Calculated properties

| crystal | space group | system | functional | remark | ε(-/2-) − Ev [eV] |
|---|---|---|---|---|---|
| Al2SbAs | P-4m2 | Ag on Al's site, an ordered alloy | G0W0 from r²SCAN + r²SCAN+rVV10 relaxation energies | spin-orbit coupling matters here, and is left out; less sure for a partly filled d or f shell; a charge may not be stable; not converged with the cell's size; not checked against measurements | 1.12 |